At the TASK level, a C vacancy near the interface of SiO2 on 4H-SiC(11-20) (on the 4H-SiC side, 6.8 Å from interface 2, site with 4 Si nearest neighbors) (remark: one site in one model; a metastable level in HSE06; the same calculation in HSE06 missed its lab check) shows a 0/-1 CTL referenced to the 4H-SiC VBM of 2.64 eV and a -1/-2 CTL referenced to the 4H-SiC VBM of 2.36 eV.